| formula | system | functional | remark | result |
|---|---|---|---|---|
| bare Ru(0001) | reaction Ru(chd)(CO)3 → C9H7O3Ru* + H* (by C-H scission; Ru(chd)(CO)3 = tricarbonyl(1,3-cyclohexadiene)ruthenium) at a full inhibitor layer of butanethiol (bound by BuSH → C4H9S* + ½ H2; 5.7 per nm²), less one molecule per cell,, 1.57 nm² cell, gas at 10 Pa | transition-state theory on rev-vdW-DF2//r²SCAN+rVV10 | not checked against measurements; a product has no bond to the surface, and might desorb; an unconfirmed saddle; assumes that the H is carried off; with estimated vibrations | common logarithm of the net per-site reaction rate in s⁻¹ at 150 °C, competition from other reactions ignored -15.8; common logarithm of the net per-site reaction rate in s⁻¹ at 250 °C, competition from other reactions ignored -13.6; common logarithm of the net per-site reaction rate in s⁻¹ at 350 °C, competition from other reactions ignored -12.0 |
| bare W(110) surface | reaction MoO2Cl2 → MoO2Cl2* (between the inhibitors) at a full inhibitor layer of pyridine (bound by pyridine → C5H4N* + ½ H2; 4.7 per nm²), supercell area 1.48 nm², p_gas = 10 Pa | transition-state theory on optB88-vdW//r²SCAN+rVV10 | not checked against measurements; from a constrained structure, not a true saddle; the adsorbed precursor is ionized, so this holds only at about one per cell; the inhibitors move aside, over an unknown barrier; the product can fall back, so it assumes a further step that takes 1 s; the top may be a constrained point on the way into the layer; with estimated vibrations | common logarithm of the net per-site reaction rate in s⁻¹ at 250 °C, competition from other reactions ignored -6.2; common logarithm of the net per-site reaction rate in s⁻¹ at 400 °C, competition from other reactions ignored -8.0; common logarithm of the net per-site reaction rate in s⁻¹ at 550 °C, competition from other reactions ignored -9.1 |